First-principles data

H-covered Si(111) with one adatom bound to each topmost Si, etch step (*Si)SiHCl2 + HF(g) → *SiH + SiHCl2F(g) (HF breaking the last Si-Si back bond), 1.15 nm² slab model
functional: rev-vdW-DF2//r2SCAN+rVV10
remark: r2SCAN+rVV10 missed its lab check on barriers
activation barrier (from the adsorbed state): 1.46 eV
transition-state energy (relative to the separated reactants): 1.26 eV
reverse barrier (from the adsorbed products): 2.40 eV

a bilayer of H-MoSTe (Te-Mo-S from the bottom) on WSe2 in AbA BcB stacking, sites lettered from the bottom, anions in capitals, strained to a common lattice
functional: HSE06-D3(BJ) on r2SCAN+rVV10 geometries
remark: not checked against measurements
electrostatic potential step (vacuum above minus below): -1567.6 mV

the reaction CH3NHC* → CH3NC* + H* on W(110)
functional: rev-vdW-DF2
remark: not checked against measurements
reaction energy (each species adsorbed separately): -0.62 eV

m-HfO₂ (111) slab in vacuum (P21/c, 5 cation layers), H₂O adsorbed on both faces, 6 per 49 Å² on each
functional: r2SCAN+rVV10
remark: not checked against measurements
change from the bulk in the spacing between cation layers 1 and 2 (counted from the surface, mean of both faces): 0.1 %
change from the bulk in the spacing between cation layers 2 and 3 (counted from the surface, mean of both faces): 0.3 %

wurtzite Al₀.₆₇Sc₀.₃₃N with 2.08% Zn on the cation sublattice and 2.08% O on the anion sublattice, σ = 0, single SQS configuration, Al₃₁Sc₁₆ZnN₄₇O
functional: r2SCAN+rVV10
mean Born effective charge of N (perpendicular to c): -2.75 e
mean Born effective charge of N (along c): -2.94 e
mean Born effective charge of O (perpendicular to c): -2.34 e
mean Born effective charge of O (along c): -2.53 e

gaseous IrCl2Br2, name: dibromodichloroiridium
functional: ωB97M-V//ωB97X-D3(BJ)
remark: a ground state's spin is unsure; spin-contaminated
change in the cation's energy on relaxing from the neutral's geometry: -0.44 eV
change in the anion's energy on relaxing from the neutral's geometry: -0.93 eV

hydrogen interstitial (H_i) in a-In-Ga-Zn-O with In:Ga:Zn = 10:1:1
functional: r2SCAN
remark: a learned potential made the glass; not checked against measurements; the RPA puts such levels lower in energy; some of its traps are shallow in r2SCAN, and may ionise in a larger cell
standard deviation over sites of the transition level (+1/-1): 0.23 eV
standard deviation over sites of the transition level (+1/-1, after any downhill hop at each charge): 0.22 eV

O vacancy near the interface of monoclinic HfO₂(001) on amorphous SiO₂, 2.2 Å into the amorphous SiO2 from interface 1, total charge 0, reaction: among the atoms of Si-Si + a free H atom, a step that breaks Si-Si and Si-O and forms Si-H
functional: HISS
remark: one path at one site in one model; not checked against measurements
reaction energy (final less initial state): -1.26 eV

monoclinic ZrO₂ (space group No. 14), He interstitial, at the energy minimum of the migration path
functional: r2SCAN
remark: not checked against measurements
relaxation volume (charge 0): 3.0 Å³

reaction SiH(NiPr₂)(g) + e⁻ → Si(NiPr₂)⁺(g) + H⁻(g) + e⁻
functional: ωB97M-V//ωB97X-D3(BJ)
remark: not checked against measurements
thermochemical threshold energy at 0 K: 8.17 eV

the gas-phase dissociation iPrCpH → C5H5 (SMILES [C]1=CC=CC1) + iPr, parent molecule: 1-isopropylcyclopentadiene
functional: PBE0-D3(BJ)//ωB97X-D3(BJ)
remark: not checked against measurements
bond dissociation energy at 0 K: 4.30 eV

removal of one hydrogen atom from an isolated MnH(CO)₅ molecule to leave Mn(CO)₅
functional: ωB97M-V//ωB97X-D3(BJ)
remark: not checked against measurements
bond dissociation energy at 0 K: 2.88 eV

ZrO₂:(La,Nb) in the polar Pca2₁ phase, on 3.12% and 3.12% of cation sites respectively, stress-free, one Zr₃₀LaNbO₆₄ SQS, monodomain, 1 = long axis, 3 = polarization direction with fluorite as the nonpolar reference
functional: LDA
remark: not checked against measurements
piezoelectric constant d33: -4.0 pm/V
piezoelectric constant d31: -1.3 pm/V
piezoelectric constant d32: -2.6 pm/V
piezoelectric constant d15: -2.1 pm/V
piezoelectric constant d24: 9.8 pm/V
piezoelectric constant d33,f of a clamped film (along c): -5.44 pm/V

gaseous IrMeCl3, name: trichloro(methyl)iridium
functional: ωB97M-V//ωB97X-D3(BJ)
remark: not checked against measurements
vertical ionization energy: 9.42 eV
adiabatic ionization energy: 8.97 eV
vertical electron affinity: 3.09 eV

interstitial Co in amorphous SiOCN containing 11% H, charge state q = +2, electron chemical potential at midgap, average over the cells' most stable sites
functional: r2SCAN+rVV10 on r2SCAN geometries
remark: not checked against measurements; the glass is a bond-switching model
solution energy (against bulk Co): 4.14 eV
solution energy (against a free Co atom): -0.75 eV

amorphous In-Zn oxide (In:Zn = 2:1), O vacancy holding two H (charge +1; as two H on metals; the missing O was bonded to 3 In and 1 Zn; nearest metals In at 2.2 Å, In at 2.2 Å, In at 2.5 Å, Zn at 2.6 Å and In at 3.3 Å)
functional: r2SCAN
remark: not checked against measurements; a learned potential made the glass; the structure isn't a minimum in HSE06; this form is never the stable one in HSE06
standard deviation of the whole ESR pattern from In, Ga and H hyperfine splittings: 21.5 mT
standard deviation of the whole ESR pattern from In, Ga and H hyperfine splittings (without the nucleus that adds most): 16.2 mT
participation ratio of the spin (as a share of a cell of about 170 atoms): 0.045

free-standing 2H-MoS₂ monolayer with Os at the Mo site
functional: dielectric-dependent range-separated hybrid r2SCAN
remark: such values missed their lab check
transition level above valence band (0/-1): 2.55 eV
transition level below conduction band (0/-1): 0.20 eV
transition level relative to the vacuum level (0/-1): -4.11 eV

amorphous In-Ga-Zn oxide (In:Ga:Zn = 2:1:2), In atom (bonded to 5 O; 3.50 Å from the defect) at an O vacancy holding two H (charge +2; as one H on metal and a hydroxyl; the missing O was bonded to 2 In, 1 Ga and 1 Zn; nearest metals Zn at 1.9 Å, In at 2.2 Å, Ga at 2.4 Å, In at 2.6 Å and Zn at 3.2 Å)
functional: r2SCAN
remark: not checked against measurements; a learned potential made the glass; without the cell's charged background, about 0.2 eV higher per unit of positive charge; with the core hole its sign may differ
initial-state In 1s binding-energy shift (relative to its element's mean in the defect-free film): 0.16 eV
initial-state In 1s binding-energy shift (relative to the same atom without the defect): 0.17 eV

elementary step CHNH* → CH* + NH* on HfN(100) with mixed Hf/N termination
functional: harmonic transition-state theory on r2SCAN+rVV10//rev-vdW-DF2
remark: the same calculation in rev-vdW-DF2 missed its lab check on barriers; the program warned about an electronic state; a much lower path may exist
log10 of the forward rate constant in s⁻¹ (200 °C): -8.5
log10 of the forward rate constant in s⁻¹ (300 °C): -4.7
log10 of the forward rate constant in s⁻¹ (400 °C): -2.1
log10 of the backward rate constant in s⁻¹ (300 °C, per site at unit coverages): 1.0

surface reaction C₂H₆(ad) → 2 CH₃(ad) on the Si-terminated (011) face of IrSi (lattice constants b < a < c)
functional: harmonic transition-state theory on optB88-vdW//rev-vdW-DF2
remark: the same calculation in rev-vdW-DF2 missed its lab check on barriers
log10 of the forward rate constant in s⁻¹ (200 °C): -9.7
log10 of the forward rate constant in s⁻¹ (300 °C): -5.8
log10 of the forward rate constant in s⁻¹ (400 °C): -3.0
log10 of the backward rate constant in s⁻¹ (300 °C, per site at unit coverages): -13.0
log10 of the reaction probability per collision from the gas (300 °C): -17.1

one Li atom on free-standing pristine monolayer GaS
functional: rev-vdW-DF2 on r2SCAN+rVV10 geometries
remark: the same calculation in r2SCAN+rVV10 missed its lab check
binding energy (at its deepest site, against the free atom, positive if bound): 1.21 eV
energy relative to the free atom (at the transition state for passing through): 0.01 eV

clean Mo(110) surface, surface Mo atom (bonded to 10 Mo, and to C of the adsorbate; level with the adsorbate-free surface's top heavy atom) beside intact adsorbed Ta(NMe2)5, surface coverage 0.89 nm⁻²
functional: r2SCAN ΔSCF on r2SCAN+rVV10 geometries
remark: its lab check passed, but had no case like this; partly dissociated, with a bond stretched by over 18%; at best metastable, as a reacted form is lower
core-level Mo 3d5/2 binding energy (from the Fermi level, calibrated to one measured line): 227.68 eV
core-level Mo 3d5/2 binding-energy shift (relative to the substrate's own line): -0.22 eV
initial-state part of the Mo 3d5/2 shift (relative to the substrate's own line): -0.09 eV
final-state (screening) part of the Mo 3d5/2 shift (relative to the substrate's own line): -0.13 eV

clean Si(001) 2×1, reaction SiH2Cl2(g) → SiHCl2* + H* (dissociative adsorption; SiHCl2 goes to the Si atom and H to the Ga atom) at the two atoms of one dimer (bare Si and bare Ga), lateral cell area of 2.36 nm²
functional: transition-state theory on RPBE//r2SCAN+rVV10
remark: r2SCAN+rVV10 missed its lab check on barriers
log10 of the rate of crossing the barrier in s⁻¹ (from the gas at 1 Torr, per free site, 400 °C): -4.8
log10 of the rate of crossing the barrier in s⁻¹ (from the gas at 1 Torr, per free site, 600 °C): -3.4
log10 of the rate of crossing the barrier in s⁻¹ (from the gas at 1 Torr, per free site, 800 °C): -2.5
log10 of the rate of crossing the barrier in s⁻¹ (from the gas at 1 Torr, per free site, 1000 °C): -1.8

(In, Cl) co-doped rutile TiO₂ with 2 In replacing Ti and 2 Cl replacing O in 8 formula units, lowest arrangement found, stress-free, space group Imma, the ideal rutile cell's axes a ≤ b
functional: LDA
remark: the same calculation in r2SCAN+rVV10 missed its lab check; undoped rutile TiO2 comes out much too soft
soft-mode frequency along a: 76 cm-1
soft-mode frequency along b: 76 cm-1
soft-mode frequency along c: 216 cm-1
soft-mode share of the ionic permittivity along a: 0.67
soft-mode share of the ionic permittivity along b: 0.67
soft-mode share of the ionic permittivity along c: 0.17

Hf₀.₅Zr₀.₅O₂ with the monoclinic P21/c structure, Mg acceptors on 9.38% of the cation sublattice, O-site vacancies (4.69%) providing charge compensation, σ = 0, single SQS configuration, Zr₁₅Hf₁₄Mg₃O₆₁
functional: HSE06 on r2SCAN+rVV10 geometries
remark: not checked against measurements
energy relative to the polar Pca21 phase: -61.0 meV per formula unit

free pair of neutral lithium and mercury atoms, for the lowest-energy unrestricted determinant found
functional: scalar-relativistic r2SCAN
net number of unpaired spins (0.125 Å apart): 3
net number of unpaired spins (0.15 Å apart): 3
net number of unpaired spins (0.2 Å apart): 3
net number of unpaired spins (0.25 Å apart): 3
net number of unpaired spins (0.3 Å apart): 3
net number of unpaired spins (0.35 Å apart): 1

bare Ru(0001), reaction [C2H2N3]H* + Hf(NMe2)4 → [C2H2N3]Hf(NMe2)3* + HNMe2 (Hf(NMe2)4 = tetrakis(dimethylamido)hafnium) at a full inhibitor layer of 1,2,4-triazole (bound by triazole → C2H3N3*; 3.8 per nm²), less one molecule per cell,, 1.57 nm² cell, gas at 10 Pa
functional: transition-state theory on rev-vdW-DF2//r2SCAN+rVV10
remark: not checked against measurements; from a constrained structure, not a true saddle; the top may be a constrained point on the way into the layer; with estimated vibrations
Arrhenius activation energy of the reaction from the adsorbed state (250 °C): 0.05 eV
log10 of the rate constant of the reaction from the adsorbed state in s⁻¹ (250 °C): 8.5
log10 of the reverse rate constant in s⁻¹ (250 °C): 7.3
log10 of the reaction probability per collision (250 °C): -3.9

the gas-phase dissociative ionization e⁻ + ZrBr → Zr⁺ + Br + 2 e⁻
functional: PBE0-D3(BJ)//ωB97X-D3(BJ)
remark: not checked against measurements; includes a large, rough spin-orbit shift; a ground state's spin is unsure; an atom's spin-orbit lowering may be too small
thermochemical threshold energy at 0 K: 10.70 eV

clean molybdenum (110) versus OH-terminated amorphous SiO₂ (4.1 OH/nm²), initial uptake of GaCl3 after the inhibitor aniline (100 Pa; a full layer wherever it stays), precursor supplied at 10 Pa
functional: transition-state theory on rev-vdW-DF2//r2SCAN+rVV10 (no better than guessing on published processes)
remark: this method missed its lab check on sticking probabilities; first steps on ideal surfaces, not a film's selectivity; one patch of a glass that a learned potential made; the limits are for a further step that takes 1 s or no time; the slab has a lower form; this approach missed its lab check on selectivity; uptake on Mo(110) is rough
lower limit of log10 of the uptake rate on Mo(110) over that on SiO2 (150 °C): -6.1
lower limit of log10 of the uptake rate on Mo(110) over that on SiO2 (250 °C): -7.5
lower limit of log10 of the uptake rate on Mo(110) over that on SiO2 (350 °C): -8.1
upper limit of log10 of the uptake rate on Mo(110) over that on SiO2 (150 °C): 1.0
upper limit of log10 of the uptake rate on Mo(110) over that on SiO2 (250 °C): 1.5
upper limit of log10 of the uptake rate on Mo(110) over that on SiO2 (350 °C): 2.0

MoSe₂ (5 layers, AbA BcB CaC AbA BcB stacking order), site order: bottom to top, uppercase = anion
functional: LDA
remark: not checked against measurements
mean electrostatic potential at layer 2's atoms minus layer 1's (from the bottom): -53.7 mV
mean electrostatic potential at layer 3's atoms minus layer 2's (from the bottom): -68.7 mV
mean electrostatic potential at layer 4's atoms minus layer 3's (from the bottom): -68.5 mV
mean electrostatic potential at layer 5's atoms minus layer 4's (from the bottom): -81.3 mV

gas-phase reaction Zr(iPr)(NMe2)3 → Zr(NMe2)3 + iPr
functional: a collision-limit estimate on r2SCAN-D4//PBE0-D3(BJ)
remark: not checked against measurements
log10 of an upper bound on the high-pressure rate constant in s⁻¹ (200 °C): -6.6
log10 of an upper bound on the high-pressure rate constant in s⁻¹ (300 °C): -2.1
log10 of an upper bound on the high-pressure rate constant in s⁻¹ (400 °C): 1.1

amorphous SiO₂ surface with an OH density of 4.1 nm⁻², reaction [C7H17NO2Si]H* + Hf(NMe2)4 → [C7H17NO2Si]Hf(NMe2)3* + HNMe2 (Hf(NMe2)4 = tetrakis(dimethylamido)hafnium) at a full inhibitor layer of (3-aminopropyl)triethoxysilane (bound by APTES + H* → SiC7H18NO2* + C2H6O; 1.4 per nm²), lateral cell area 1.45 nm², under 10 Pa of gas
functional: transition-state theory on r2SCAN+rVV10
remark: not checked against measurements; a higher saddle may lie on the way; one patch of a glass that a learned potential made; the slab has a lower form; with estimated vibrations
log10 of the prefactor of the reaction from the adsorbed state in s⁻¹ (250 °C): 12.6
log10 of the rate constant of the reaction from the adsorbed state in s⁻¹ (250 °C): 9.0